DFT results

Task: estimate the DFT-r2SCAN result for Ti2LaKO6 (space group P4/mmm) (remark: doubtful).
Answer: hole effective mass (harmonic mean over directions) 1.143 mₑ

Q: What does DFT-PBEsol give for Pb3SnCs4Br12 (space group Im-3m)?
A: The hole effective mass (harmonic mean over directions) is 0.106 mₑ.

Task: estimate the DFT-PBEsol result for Ta3LaPb3O12 (space group R3m) (+2% uniaxial strain along [0001], other dimensions held).
Answer: hole effective mass (harmonic mean over directions) 0.888 mₑ, strain energy 3.098 meV/atom and uniaxial stress (+ tensile, − compressive) 3.960 GPa

Task: estimate the DFT-PBEsol result for PbGeSSe (space group Pmc21) (-1.5% biaxial strain in the (010) plane, other dimensions held).
Answer: hole effective mass (harmonic mean over directions) 0.952 mₑ, strain energy 4.042 meV/atom and average in-plane stress (σ_xx + σ_yy)/2 (tensile > 0) -1.764 GPa